Calculated properties

At the LDA level, Li substituting for Zn in Cu2ZnGeTe4 (space group I-4) (1 in 5) (remark: doubtful: it includes the strain energy of another functional's geometry) shows a substitutional energy of -0.64 eV.